According to DFT-PBEsol, SnSiO₄ (C222₁) has a theoretical density of 3.592 g/cm3, an average nearest-neighbor distance of 1.688 Å, a unit-cell parameter a of 7.209 Å, a b of 7.233 Å, a cell parameter along the c axis of 7.475 Å and a mean distance d_avg of the 4 nearest atoms from the Sn site of 1.945 Å.